DFT results

- AlK3P2 in C2/c, monoclinic: SCAN (remark: doubtful) reciprocal of the direction-averaged inverse hole effective mass 1.981 m_0
- In2B3N5 in I-4m2, tetragonal, under 8 GPa: TASK calculated electronic band gap 1.2 eV